crystal & symmetry & case & method & formation energy [eV] \\
\hline
MgZnIn4O8 & R3m & neutral O vacancy (next to 3 In and 1 Zn), 28-atom cell, from the pure elements & HSE & 4.24 \\